## β-Si$_{3}$N$_{4}$ (P6$_{3}$/m), interstitial O, spin magnetic moments of 1 and 0 μB in charge states -1 and -2, respectively
HSE06 + one-dimensional multiphonon theory results
remark: one charge is never the lowest (negative U); the carrier changes its orbital on the way; one vibration describes it poorly; from an extrapolated curve; near or past the s-wave limit, so it only shows fast capture; such values missed their lab check badly, and real capture can be far faster
direct multiphonon capture cross-section at 300 K (hole capture at charge -2): 1.6e-13 cm²
direct multiphonon capture cross-section at 150 K (hole capture at charge -2): 3.5e-13 cm²
direct multiphonon capture cross-section at 450 K (hole capture at charge -2): 9.4e-14 cm²
direct multiphonon capture coefficient at 300 K (hole capture at charge -2): 1.8e-06 cm³/s
activation energy of the capture cross-section near 300 K (hole capture at charge -2): -0.03 eV

## 4H-SiC (P6$_{3}$mc), Ga-on-Si substitution adjacent to a vacancy on the C sublattice, at the hexagonal Si site and the quasi-cubic C site, total magnetic moment 1 μB (charge 0) and 0 μB (charge -1), metastable state of charge 0
HSE06 + one-dimensional multiphonon theory results
remark: other routes probably dominate; such values missed their lab check badly, and real capture can be far faster
direct multiphonon capture cross-section at 300 K (hole capture at charge -1): 3.4e-24 cm²
direct multiphonon capture cross-section at 450 K (hole capture at charge -1): 2.1e-23 cm²
direct multiphonon capture coefficient at 300 K (hole capture at charge -1): 3.1e-17 cm³/s
activation energy of the capture cross-section near 300 K (hole capture at charge -1): 0.09 eV